Simulation summary

Formula	Symmetry	System	Theory	Remark	Result
c-In2O3	-	W_{In}-Zn_{In} associate, charge +2, on the In site with 6 O at 2.13 to 2.23 Å, atom: Zn with 4 O at 1.96 to 2.15 Å, part of the defect	r2SCAN ΔSCF	such values missed their lab check, which had only other elements	Zn 2p core-level shift with respect to Zn_In in the -1 charge state 1.34 eV; initial-state Zn 2p binding-energy shift with respect to the Zn_In defect with charge -1 1.53 eV; core-hole screening contribution to the Zn 2p binding-energy shift with respect to substitutional Zn_In with charge -1 -0.19 eV
aqueous H2O2/HF oxidation of the Si-H bond, with Si(SiH3)(OH)2-H as a cluster model of silicon	-	3 extra explicit H2O, preassociated etchant at 1 mol/L, multistep oxidation	ωB97M-V/SMD//B3LYP-D4	this method missed its lab check	relative Gibbs energy of the pre-reactive complex (25 °C, separated reactants as zero) 16.2 kJ/mol; free energy of activation from the separated reactants to the first transition state at 25 °C (Si–O bond formation with 2 hydrogen transfers) 68.3 kJ/mol; free energy ΔG of the reaction intermediate referenced to infinitely separated reactants (adduct, 25 °C) 63.1 kJ/mol; Gibbs free energy of the product complex relative to the separated reactants at 25 °C -462.7 kJ/mol
clean Si(100) surface with the p(2×2) buckled-dimer reconstruction	-	one impact of a neutral 15 eV Ar atom, incidence: normal, aim offset: 0.1 Å from the highest Si, impact parameters: 0.10 Å (Si, top) and 1.82 Å (Si, 1.4 Å below top), slab: 0 K	r2SCAN	not checked against measurements; not converged with the k-mesh; one trajectory, not a mean	permanent energy change of the relaxed substrate and any sputtered or scattered species at rest, referenced to the unbombarded substrate and free projectile 1.17 eV
2H-MoS2 (P63/mmc) with Cl on 1.56% of the S sites (5.8×10²⁰ cm⁻³)	-	bulk layered crystal, periodic array of neutral dopants, at the undoped r2SCAN+rVV10 lattice, site symmetry m, no spin-orbit coupling	TASK on r2SCAN+rVV10 geometries	not checked against measurements; another form is close in energy, and other methods may prefer it	E_V(doped) − E_V(undoped) with the host cores aligned -0.012 eV; remaining spectral weight at the top of the valence band 99 %; fraction of the valence band edge state on chlorine 0.2 %; VBM exchange splitting ΔE_ex (minority − majority) 0.019 eV; CBM shift upon doping, with host-core alignment -0.011 eV; unfolded spectral weight of the conduction band minimum 76 %
a-In–Ga–Zn–O with cation ratio In:Ga:Zn = 2:1:3	-	In atom (bonded to 5 O; 3.08 Å from the defect) (the higher in coupling of 2 such) at an O vacancy with one H 3.6 Å away (charge -1; as H on metal; the missing O was bonded to 1 In, 2 Ga and 1 Zn; the metals nearest to the vacant site are Ga at 1.3 Å, In at 1.7 Å, Zn at 2.7 Å, Ga at 3.1 Å and Zn at 3.3 Å)	r2SCAN	such values missed their lab check, which had only other elements; a learned potential made the glass; metals trap two of the electrons, and in HSE06 such forms are almost never as stable as charge +1	¹¹⁵In quadrupolar coupling constant C_Q 186 MHz; EFG tensor asymmetry 0.84
reaction MoCp(CO)2(NO)* → MoCp(CO)(NO)* + CO* on Mo(321) precovered with 6.6 CO per nm²	-	slab cell with a surface area of 1.67 nm²	harmonic transition-state theory on r2SCAN+rVV10//rev-vdW-DF2	the same calculation in rev-vdW-DF2 missed its lab check on clean surfaces' barriers; the saddle has no imaginary mode on a rigid slab; may be too fast, as any rise to the separated fragments isn't counted	log10 k_f(200 °C) in s⁻¹ 8.1; log10 k_f(300 °C) in s⁻¹ 9.0; log10 k_f(400 °C) in s⁻¹ 9.6; decadic logarithm of the reactive sticking coefficient at 300 °C in the absence of blocking by the layer 0.0
RhAl	Pm-3m	iridium diffusion by exchange with a vacancy, from substitutional Ir on the Al sublattice plus an Al vacancy, the most stable pair having Ir on an Rh site	PBEsol on r2SCAN geometries	the same calculation in r2SCAN missed its lab check; an upper bound	extrinsic diffusion activation energy (fixed vacancy concentration) 2.01 eV
baddeleyite-type HfO2	-	Si_{Hf}-W_{Hf} associate, spin magnetic moments of 1 and 0 μB in charge states +3 and +2, respectively	HISS	the same atoms are lower as another defect; the host also self-traps holes; such values missed their lab check	E_opt (vertical), hole photoionization to the valence band from charge +3 2.18 eV
H interstitial in amorphous In-Sn-Zn-O (In:Sn:Zn = 4:1:1)	-	150-atom cell, configuration 4, Fermi energy at the conduction band edge, ½H2 reference	HSE06	a learned potential made the glass; not checked against measurements; the trap may ionise in a larger cell; includes a lasting rearrangement of the glass	formation energy of the charge -1 defect at its most stable site as an OH group with two electrons trapped alongside 0.52 eV
hafnon (HfSiO4)	-	Cu_{Hf}, spin magnetic moments of 2 and 1 μB in charge states -1 and -2, respectively	r2SCAN + one-dimensional multiphonon theory with HSE06 coupling	from an extrapolated curve; other routes probably dominate; such values missed their lab check badly, and real capture can be far faster	hole capture cross section by direct multiphonon emission at 300 K for the defect in charge state -2 2.2e-19 cm²
surface step Ti(CH3)Cl3* + H* → Ti(CH3)Cl2* + HCl* on the Al-terminated Al3Ti(110) surface carrying 17.1 preadsorbed H per nm²	-	slab cell with a surface area of 1.4 nm²	RPBE//rev-vdW-DF2	the barrier may be too high, as the path starts above the reactants' lowest state; the surface itself rearranges; the layer rearranges into a higher form than its reference, and a lower one may exist; the search may have missed a lower arrangement of the layer; a lower path, on which other bonds change too, may exist; it binds differently on the clean surface	coverage-induced shift of the transition-state energy from its clean-surface value, both relative to the gas phase 2.12 eV
hexagonal La2O3	P-3m1	Y_{La}-V_{O} associate, charge +1, spin 1/2, on the O site with 6 La at a mean 2.73 Å, about Cs symmetry, nucleus: La with 6 O at 2.30 to 2.70 Å, 4.11 Å from the atom with the most spin	HSE06	the isotropic part lacks core polarization	A_iso(¹³⁹La) 123 MHz; ¹³⁹La dipolar hyperfine term A_dip (A∥ = A_iso + 2A_dip) 20.9 MHz